Calculated properties

[PBEsol ΔSCF on r2SCAN geometries] diamond cubic silicon (space group Fd3̄m, no. 227), Sn-S pair (Sn_Si–S_Si), charge +2, atom: Sn with 3 Si at 2.53 Å and 1 S at 2.69 Å, part of the defect (remark: such values missed their lab check, which had only other elements; one k-point can split like atoms by about 0.3 eV; less sure, as charge may have moved towards the hole): Sn 3d core-level binding energy shift relative to substitutional Sn on the Si site in charge state 0 = 1.22 eV
[r2SCAN ΔSCF] rutile SnO2 (space group P42/mnm), Mo on Sn's site, charge +2, atom: Sn with 6 O at 2.02 to 2.18 Å, 3.2 Å from the defect (remark: such values missed their lab check, which had only other elements): Sn 3d XPS chemical shift relative to the defect-free host = 0.98 eV, initial-state term of ΔE_B(Sn 3d) (defective minus perfect crystal) = 1.07 eV, final-state contribution to the Sn 3d core-level shift relative to the perfect crystal = -0.09 eV
[PBEsol ΔSCF on r2SCAN geometries] monoclinic HfO2 (space group P21/c), Si on Hf's site next to Sn on Hf's site, charge 0, atom: Sn with 6 O at 2.00 to 2.12 Å, part of the defect (remark: such values missed their lab check, which had only other elements): Sn 3d core-level binding energy shift relative to substitutional Sn on the Hf site in charge state 0 = 0.05 eV